Relaxed structures from a DFT study of these cases:
- bis(ethylcyclopentadienyl)ruthenium adsorbed on Si0.5Ge0.5(100), with OH on each dimer's Si and H on its Ge, on alternate sides of the row
- the reaction O-H* + Ru(EtCp)2 → O-Ru(EtCp)* + EtCpH (Ru(EtCp)2 = bis(ethylcyclopentadienyl)ruthenium) on Si0.5Ge0.5(100), with OH on each dimer's Si and H on its Ge, on alternate sides of the row
- the reaction Ge-H* + Ru(EtCp)2 → Ge-Ru(EtCp)* + EtCpH (Ru(EtCp)2 = bis(ethylcyclopentadienyl)ruthenium) on Si0.5Ge0.5(100), with OH on each dimer's Si and H on its Ge, on alternate sides of the row
- the reaction Ru(EtCp)2 → Ru(EtCp)* + EtCp* (with further changes of bonds, opening one of the surface's Si-Ge bonds; Ru(EtCp)2 = bis(ethylcyclopentadienyl)ruthenium) on Si0.5Ge0.5(100), with OH on each dimer's Si and H on its Ge, on alternate sides of the row

They can include metastable forms and reference structures, such as a clean host or a free molecule. Learned potentials proposed many of the starting structures, and made any amorphous part.

A slab (Ge28H24O4Si28), relaxed in r2SCAN+rVV10 with the first 32 atoms held:
84
Lattice="11.0667 0 0 0 11.0667 0 0 0 32.5" pbc="T T F"
H 3.598 0.842 6.015
H 9.121 0.841 6.005
H 4.704 1.916 6.021
H 10.257 1.954 6.036
H 0.807 3.582 6.037
H 6.372 3.599 6.017
H 1.93 4.685 6.029
H 7.483 4.721 6.046
H 9.133 6.326 6.044
H 3.584 6.371 6
H 4.724 7.489 6.036
H 10.237 7.505 6.044
H 0.831 9.102 6.049
H 6.342 9.119 6.042
H 1.928 10.234 6.017
H 7.467 10.225 6.018
Ge 2.767 0 6.959
Ge 8.3 0 6.959
Si 0 2.767 6.959
Ge 5.533 2.767 6.959
Ge 2.767 5.533 6.959
Si 8.3 5.533 6.959
Si 0 8.3 6.959
Si 5.533 8.3 6.959
Si 1.383 1.383 8.343
Ge 6.917 1.383 8.343
Si 4.15 4.15 8.343
Ge 9.683 4.15 8.343
Si 1.383 6.917 8.343
Si 6.917 6.917 8.343
Ge 4.15 9.683 8.343
Ge 9.683 9.683 8.343
Si 2.723 2.809 9.674
Si 0.047 5.517 9.702
Ge 5.537 5.529 9.722
Ge 2.755 8.276 9.741
Si 8.257 8.305 9.687
Si 5.547 11.051 9.714
Ge 0.001 0.043 9.761
Ge 8.334 2.739 9.787
Ge 4.116 1.389 10.988
Ge 9.662 6.904 10.989
Si 1.364 4.131 11.129
Si 6.937 4.159 11.066
Si 1.399 9.698 11.059
Si 9.717 1.397 11.226
Ge 4.164 6.915 11.217
Ge 6.905 9.67 11.164
Ge 5.538 2.772 12.377
Si 8.284 5.541 12.365
Ge 11.053 8.324 12.371
Si 2.772 11.055 12.359
Si 0.034 2.769 12.572
Ge 2.725 5.492 12.608
Si 5.537 8.307 12.63
Ge 8.338 11.061 12.631
Si 1.446 1.287 13.812
Si 6.987 6.848 13.839
Si 4.088 9.767 13.837
Ge 6.833 1.427 13.947
Ge 4.225 4.092 13.949
Ge 9.645 4.239 13.862
Ge 1.29 6.98 13.935
Si 9.768 9.612 13.913
Si 4.986 0.456 15.128
Ge 3.252 2.179 15.124
Si 6.068 5.095 15.123
Ge 8.788 7.79 15.126
Ge 2.264 8.881 15.117
Si 0.492 10.594 15.08
Ge 7.778 3.325 15.156
Si 10.518 6.065 15.158
H 2.824 2.508 16.572
H 8.177 2.991 16.604
O 5.72 5.669 16.64
H 8.363 8.16 16.555
H 2.661 8.542 16.564
O 0.005 11.022 16.607
O 5.271 0.095 16.722
O 10.809 5.716 16.751
H 0.452 5.097 16.941
H 5.903 10.462 16.91
H 0.674 0.334 17.184
H 5.458 5.024 17.302
